Calculated properties

According to r²SCAN, an O atom (bonded to 2 In and 2 Zn; 3.10 Å from the defect) at two interstitial H from a split H2 (charge 0; as one H on metal and a hydroxyl; the metals nearest to either H are Zn at 1.6 Å, Zn at 1.9 Å, Ga at 2.3 Å, Zn at 2.5 Å and In at 2.7 Å) in amorphous 3:1:2 indium-gallium-zinc oxide (remark: not checked against measurements; a learned potential made the glass; includes a lasting rearrangement of the glass; with the core hole its sign may differ) has an O 1s binding energy shift in the initial-state approximation, relative to the O mean in the pristine film of 0.37 eV and an initial-state O 1s core-level binding energy shift relative to the same atom in the defect-free structure of 0.04 eV.

According to r²SCAN, an O atom (bonded to 1 Ga and 2 Zn; 1.83 Å from the defect) at interstitial H (charge +1; as a hydroxyl; nearest metals Zn at 2.3 Å, Zn at 2.5 Å, Zn at 2.5 Å, Zn at 2.6 Å and Ga at 2.8 Å) in amorphous 2:1:3 indium-gallium-zinc oxide (remark: not checked against measurements; a learned potential made the glass; without the cell's charged background, about 0.2 eV higher per unit of positive charge; with the core hole its sign may differ) has an O 1s binding energy shift in the initial-state approximation, relative to the O mean in the pristine film of -0.21 eV and an initial-state O 1s core-level binding energy shift relative to the same atom in the defect-free structure of 0.23 eV.

According to r²SCAN, an O atom (bonded to 2 Ga and 1 Zn; to 2 Ga and 2 Zn without the defect; 2.10 Å from the defect) at an O vacancy (charge 0; the missing O was bonded to 2 Ga and 2 Zn; nearest metals Zn at 1.5 Å, Ga at 1.5 Å, Zn at 2.3 Å, Ga at 2.3 Å and Ga at 3.5 Å) in amorphous 1:3:2 indium-gallium-zinc oxide (remark: not checked against measurements; a learned potential made the glass; with the core hole its sign may differ) has an O 1s binding energy shift in the initial-state approximation, relative to the O mean in the pristine film of 0.52 eV and an initial-state O 1s core-level binding energy shift relative to the same atom in the defect-free structure of 0.29 eV.

At the r²SCAN level, an O atom (bonded to 3 Ga and 1 Zn; 2.82 Å from the defect) at an O vacancy holding two H (charge 0; as two H on metals; the missing O was bonded to 1 In, 1 Ga and 1 Zn; nearest metals Zn at 2.1 Å, Ga at 2.2 Å, In at 2.6 Å, Ga at 2.8 Å and Zn at 3.1 Å) in amorphous 1:4:1 indium-gallium-zinc oxide (remark: not checked against measurements; a learned potential made the glass; with the core hole its sign may differ) shows an O 1s binding energy shift in the initial-state approximation, relative to the O mean in the pristine film of -0.07 eV and an initial-state O 1s core-level binding energy shift relative to the same atom in the defect-free structure of 0.09 eV.

According to r²SCAN, an O atom (bonded to 2 Ga and 1 Zn; 3.51 Å from the defect) at interstitial H (charge -1; as a hydroxyl; nearest metals Zn at 2.4 Å, Zn at 2.5 Å, Ga at 2.6 Å, Ga at 2.8 Å and Zn at 3.0 Å) in amorphous Ga-Zn mixed oxide with a molar Ga-to-Zn ratio of 1:1 (remark: not checked against measurements; a learned potential made the glass; metals trap two of the electrons; includes a lasting rearrangement of the glass; without the cell's charged background, about 0.2 eV higher per unit of positive charge; with the core hole its sign may differ) has an O 1s binding energy shift in the initial-state approximation, relative to the O mean in the pristine film of -0.08 eV and an initial-state O 1s core-level binding energy shift relative to the same atom in the defect-free structure of -0.19 eV.

At the r²SCAN level, an O atom (bonded to 4 Zn; 3.24 Å from the defect) at an O vacancy (charge 0; the missing O was bonded to 4 Zn; nearest metals Zn at 1.6 Å, Zn at 1.7 Å, Zn at 1.7 Å, Zn at 2.0 Å and Zn at 3.1 Å) in amorphous Ga-Zn mixed oxide with a molar Ga-to-Zn ratio of 1:5 (remark: not checked against measurements; a learned potential made the glass; with the core hole its sign may differ) shows an O 1s binding energy shift in the initial-state approximation, relative to the O mean in the pristine film of 0.03 eV and an initial-state O 1s core-level binding energy shift relative to the same atom in the defect-free structure of 0.02 eV.

According to r²SCAN, an O atom (bonded to 1 In, 1 Ga and 2 Zn; 3.31 Å from the defect) at interstitial H (charge -1; as a hydroxyl; nearest metals Ga at 2.5 Å, In at 2.7 Å, In at 3.0 Å, Ga at 3.1 Å and Zn at 3.1 Å) in amorphous 1:2:1 indium-gallium-zinc oxide (remark: not checked against measurements; a learned potential made the glass; it may ionize in a larger cell; metals trap two of the electrons, and in HSE06 such forms are almost never as stable as charge +1; without the cell's charged background, about 0.2 eV higher per unit of positive charge; with the core hole its sign may differ) has an O 1s binding energy shift in the initial-state approximation, relative to the O mean in the pristine film of 0.14 eV and an initial-state O 1s core-level binding energy shift relative to the same atom in the defect-free structure of -0.05 eV.

At the r²SCAN level, an O atom (bonded to 4 In; 3.28 Å from the defect) at an O vacancy (charge +2; the missing O was bonded to 3 In; nearest metals In at 2.3 Å, In at 2.3 Å, In at 2.6 Å, In at 3.0 Å and In at 3.5 Å) in In2O3 with an amorphous structure (remark: not checked against measurements; a learned potential made the glass; includes a lasting rearrangement of the glass; without the cell's charged background, about 0.2 eV higher per unit of positive charge; with the core hole its sign may differ) shows an O 1s binding energy shift in the initial-state approximation, relative to the O mean in the pristine film of 0.05 eV and an initial-state O 1s core-level binding energy shift relative to the same atom in the defect-free structure of 0.29 eV.

According to r²SCAN, an O atom (bonded to 1 In, 2 Ga and 1 Zn; to 1 In, 1 Ga and 1 Zn without the defect; 3.76 Å from the defect) at an O vacancy (charge +2; the missing O was bonded to 1 In, 1 Ga and 2 Zn; nearest metals Zn at 2.6 Å, In at 2.6 Å, Ga at 2.7 Å, Zn at 2.8 Å and Ga at 3.2 Å) in amorphous 1:1:4 indium-gallium-zinc oxide (remark: not checked against measurements; a learned potential made the glass; without the cell's charged background, about 0.2 eV higher per unit of positive charge; with the core hole its sign may differ) has an O 1s binding energy shift in the initial-state approximation, relative to the O mean in the pristine film of 0.09 eV and an initial-state O 1s core-level binding energy shift relative to the same atom in the defect-free structure of 0.34 eV.

At the r²SCAN level, an O atom (bonded to 3 Ga; 2.58 Å from the defect) at an O vacancy (charge +2; the missing O was bonded to 3 Ga; nearest metals Ga at 1.6 Å, Ga at 2.1 Å, Ga at 2.2 Å, Ga at 3.1 Å and Ga at 3.3 Å) in Ga2O3 with an amorphous structure (remark: not checked against measurements; a learned potential made the glass; includes a lasting rearrangement of the glass; without the cell's charged background, about 0.2 eV higher per unit of positive charge; with the core hole its sign may differ) shows an O 1s binding energy shift in the initial-state approximation, relative to the O mean in the pristine film of 0.72 eV and an initial-state O 1s core-level binding energy shift relative to the same atom in the defect-free structure of 0.16 eV.

According to r²SCAN, an O atom (bonded to 2 In and 2 Zn; 3.09 Å from the defect) at an O vacancy holding one H (charge -1; as H on metal; the missing O was bonded to 2 In and 2 Zn; nearest metals In at 1.9 Å, Zn at 2.1 Å, Zn at 2.1 Å, In at 2.2 Å and Zn at 3.5 Å) in amorphous In-Zn mixed oxide with a molar In-to-Zn ratio of 1:2 (remark: not checked against measurements; a learned potential made the glass; it may ionize in a larger cell; metals trap two of the electrons, and in HSE06 such forms are almost never as stable as charge +1; without the cell's charged background, about 0.2 eV higher per unit of positive charge; with the core hole its sign may differ) has an O 1s binding energy shift in the initial-state approximation, relative to the O mean in the pristine film of 0.04 eV and an initial-state O 1s core-level binding energy shift relative to the same atom in the defect-free structure of -0.08 eV.

According to r²SCAN, an O atom (bonded to 4 In; 2.39 Å from the defect) at an O vacancy (charge +2; the missing O was bonded to 3 In; nearest metals In at 2.0 Å, In at 2.3 Å, In at 2.4 Å, Ga at 3.1 Å and Ga at 3.4 Å) in amorphous 3:2:1 indium-gallium-zinc oxide (remark: not checked against measurements; a learned potential made the glass; without the cell's charged background, about 0.2 eV higher per unit of positive charge; with the core hole its sign may differ) has an O 1s binding energy shift in the initial-state approximation, relative to the O mean in the pristine film of 0.51 eV and an initial-state O 1s core-level binding energy shift relative to the same atom in the defect-free structure of 0.36 eV.